formula, case, method, total spin-up minus spin-down population of the B atoms [electrons], total spin-up minus spin-down population of the Fe atoms [electrons], total spin-up minus spin-down population of the N atoms [electrons]
cubic boron nitride, "iron replacing boron, -1 charge state, S = 2, approximate D2d symmetry", DFT-HSE06, 0.16, 3.35, 0.49